Y3C4I2 in C2/m / r²SCAN+D4 / shear elastic modulus: 15 GPa / Young's modulus: 40 GPa
cubic ScRh₂In in Fm3̄m / r2SCAN / net spin moment: 0.00 Bohr magnetons per atom
cubic TiNb₂Zn in F4̄3m / a learned potential, on a structure that the potential relaxed and DFT didn't / volume after relaxation with a machine-learning interatomic potential instead of DFT: 16.71 Å³/atom / E_f (MLIP energy and geometry, not DFT-relaxed): 0.024 eV per atom / energy relative to competing phases from a machine-learning potential, on a geometry optimized with the potential but not with DFT: 123 meV atom⁻¹
trigonal Bi₂Te₃ in P3̄m1, temperature: 600, bands: hse06, carriers: holes, doping: 19 / AMSET without the carriers' screening of phonons (r²SCAN's bands fitted to HSE06's, with spin-orbit coupling) / relative contribution of polar optical phonons to hole scattering in the pure crystal at 600 K: 87 % / inverse hole lifetime due to polar phonons in the impurity-free crystal at 600 K: 130.0 per ps / AMSET electrical conductivity at 600 K for a hole concentration of 10¹⁹ cm⁻³: 161 S/cm / AMSET thermopower at 600 K for 10¹⁹ cm⁻³ hole doping: -42 μV K⁻¹
MgNi3O7 in R-3, temperature: 300 / HSE06 / lattice thermal conductivity along the most conductive direction at 300 K from the Boltzmann transport equation with HSE06: 61.98 W/(m·K) / HSE06-BTE average κ_lat at 300 K with no isotope scattering: 46.02 W/(m·K) / τ_4ph⁻¹/τ_tot⁻¹ for heat-carrying phonons at T = 300 K (HSE06, Boltzmann equation): 2.7 % / Λ at κ_cum/κ_L = 0.5 (HSE06 phonon BTE, 300 K): 191.3 nm / a-axis lattice thermal conductivity at 300 K (BTE, HSE06): 61.98 W/(m·K) / b-axis lattice thermal conductivity at 300 K (HSE06, phonon BTE): 61.98 W/(m·K)
orthorhombic LaOS(100) surface in Cmce / r2SCAN / surface energy: 0.67 J/m²
tetragonal CuZnAuI₄ in I4̄ / r²SCAN+rVV10 / B_0: 25 GPa
Mg2TiGeO6 in R3, temperature: 300 / Boltzmann equation in PET-MAD, on a structure that the potential relaxed and DFT didn't / coherence (tunnelling) conductivity normalised to total κ_L at 300 K (BTE, MLIP force constants): 5.01 % / fractional four-phonon scattering rate Γ_4/Γ_tot of heat-carrying phonons at 300 K from the Boltzmann transport equation (BTE) using an ML interatomic potential: 3.2 % / MLIP-BTE mean free path Λ_50 at 50% thermal conductivity accumulation at 300 K: 41.0 nm / a-axis lattice thermal conductivity at 300 K (BTE, machine-learned potential): 10.64 W/(m·K) / κ_L along b at 300 K (BTE, MLIP): 10.64 W/(m·K) / κ_L,c(300 K) from MLIP + phonon BTE: 9.37 W/(m·K)
cubic Ge₅S₆ in F4̄3m, carriers: both / PBEsol, with the gap widened to HSE06's / high-frequency dielectric constant with the band gap corrected to the HSE06 value: 5.2 / ε_static (E_g widened to the HSE06 value): 7.1
B2 TiRu in Pm3̄m, spin-orbit: if heavy / phonons alone in r²SCAN, at 300 K / r2SCAN electron-phonon resistivity at 300 K, SOC-corrected where applicable: 5.27 μΩ-cm / r2SCAN electron mean free path at 300 K, including any spin-orbit correction: 37.4 nm
orthorhombic Cs₂AgNiO₄ in Amm2, temperature: 300, mass of: Ag, mass: 197.0 / Boltzmann equation in the hybrid HSE06, with Ag's mass set to 197 (remark: without scattering by spins) / HSE06 Boltzmann-transport mean phonon thermal conductivity at 300 K with mass substitution on one element: 2.11 W/(m·K) / lattice thermal conductivity along the most conductive direction at 300 K from the Boltzmann transport equation (HSE06, atomic mass of one element changed): 4.93 W/(m·K) / phonon thermal conductivity κ_ph in the lowest-κ direction at 300 K, from the Boltzmann equation with the HSE06 hybrid functional and a modified mass for one element: 0.56 W/(m·K) / ratio of maximum to minimum directional lattice thermal conductivity at 300 K from the Boltzmann transport equation with HSE06 and a modified atomic mass for one element: 8.76 / average κ_L without isotope scattering at 300 K (HSE06 BTE, one element's mass modified): 2.15 W/(m·K) / a-axis lattice thermal conductivity at 300 K (BTE, HSE06, atomic mass of one element modified): 0.83 W/(m·K)
HfZrRuPtSb2 in Pmm2, (010) surface / r2SCAN / surface energy: 1.83 J/m²
CrVO2(OH)2 in Pmn21, (101) surface / r²SCAN+rVV10 / surface energy: 1.39 J/m²
perovskite CaFeO₃ in Pnma / r2SCAN / E_form: -2.27 eV per atom
hexagonal Zr₂Mo₃Al in P6₃/mmc, spin-orbit: if heavy / r2SCAN / 300 K resistivity of 8-nm-wide square nanowires from r2SCAN, corrected for spin-orbit interaction where applicable: 35.7 μΩ-cm
orthorhombic MgTe₂ in Pnnm / r2SCAN / E_form: -0.67 eV per atom
tetragonal Ca₃PbSe₄ in I4/mmm / r²SCAN+rVV10 / E_form: -1.91 eV per atom
monoclinic Cs₄Te₃SeS₂ in Pm / r²SCAN+rVV10 / cell volume per atom: 37.6 Å³/atom
trigonal TlAg₃S₂ in P3̄m1 / r2SCAN / shear elastic modulus: 8 GPa / Young's modulus: 20 GPa
monoclinic Ca₂(O₂)F₂ in C2/c / r²SCAN+rVV10 / net spin moment: 0.00 Bohr magnetons per atom
orthorhombic Cu₃VO₆ in Cmc2₁ / r²SCAN+U / largest local moment: 0.70 μB / μ_0M: 0.00 T / energy of the lowest non-ferromagnetic order relative to the ferromagnetic state: -1 meV per magnetic atom
rhombohedral C₂H₂B₃N₃ in R3m / r2SCAN / ion-clamped dielectric constant (r²SCAN): 3.71
monoclinic ZnSc₈Ti₉N₁₈ in C2/m / r2SCAN / cell volume per atom: 10.2 Å³/atom
GaN in R3m, (10-14) surface / r2SCAN (remark: may be polar) / surface energy: 2.39 J/m²